Simulation summary

HSE06 gives a neutral V_Mo center (site 3 of 8) in Mo8P5 (Pm, no. 6) (26-atom supercell) a density of states within about 0.4 eV of the Fermi energy of 0.465 states/eV per atom.
LDA gives Z phase (CrNbN) a density of states within about 0.4 eV of the Fermi energy of 0.392 states/eV per atom.
MS0 gives an I_Te center in Sc5Si2Te (Fmmm, no. 69) (1 of 4 replaced) a density of states within about 0.4 eV of the Fermi energy of 1.083 states/eV per atom.
r2SCAN+rVV10 predicts that a neutral V_Ni center (site 1 of 4) in Ni8LaCa3 (R3m, no. 160) (36-atom supercell) has a density of states within about 0.4 eV of the Fermi energy of 0.741 states/eV per atom.